Simulation summary

| formula | system | method | remark | result |
|---|---|---|---|---|
| elementary step CH₂NC* + * → CHNC* + H* on Mo(111) | - | harmonic transition-state theory on RPBE//rev-vdW-DF2 | - | log10 of the forward rate constant in s⁻¹ at 200 °C 10.5; log10 of the forward rate constant in s⁻¹ at 300 °C 10.9; log10 of the forward rate constant in s⁻¹ at 400 °C 11.2; log10 of the site-normalized backward rate constant in s⁻¹ at unit coverages, 300 °C 6.2 |
| NH₃* → NH₂* + H* on Ru(0001) already carrying 7.9 × 10¹⁴ O adatoms/cm² | 1.02 nm² cell | harmonic transition-state theory on optB88-vdW//rev-vdW-DF2 | the same calculation in rev-vdW-DF2 missed its lab check on clean surfaces' barriers | log10 of the forward rate constant in s⁻¹ at 200 °C -3.7; log10 of the forward rate constant in s⁻¹ at 300 °C -0.7; log10 of the forward rate constant in s⁻¹ at 400 °C 1.4; log10 of the site-normalized backward rate constant in s⁻¹ at unit coverages, 300 °C 6.1; log10 of the reactive uptake coefficient at 300 °C, excluding site blocking by the layer -5.2 |